Computed values

Task: estimate the optB88-vdW result for MnSn2I6 (manganese tin iodide) in P-31m, no. 162.
Answer: formation energy -0.50 eV per atom

Q: What does r2SCAN give for high-temperature clinoenstatite (MgSiO3) in C2/c?
A: The formation energy is -3.06 eV per atom.
As measured, MgSiO3 (enstatite, Pbca) has a formation enthalpy of -1548.9 kJ/mol, or -3.2107 eV/atom (298 K).

Q: What does OFR2 give for NiCu2Zn intermetallic in P4/mmm, no. 123?
A: The formation energy is -0.13 eV per atom.

Q: What does r2SCAN give for AuSn11O24 in P2/m?
A: The formation energy is -1.68 eV per atom.